Simulation summary

optB88-vdW//r2SCAN+rVV10 predicts that the reaction O-H* + GaCl3 → O-GaCl2* + HCl on amorphous SiO2 with 4.1 OH per nm² (1.45 nm² cell) (remark: r2SCAN+rVV10 missed its lab check on barriers; one patch of a glass that a learned potential made; the reference surface relaxed to a lower form; the slab has a lower form) has a ΔE‡ relative to the separated reactants of -0.45 eV.